We ran PBEsol on Hf3Zr3CN3 [Cm] and found that its average DOS within approximately ±0.4 eV of the Fermi level is 0.534 states/eV per atom.
When B replacing Si (BSi) (site 1 of 2) in Ta2MoSi2C5 [P3m1] (1 in 8) is calculated with r²SCAN+SOC, the average DOS within approximately ±0.4 eV of the Fermi level is 0.405 states/eV per atom.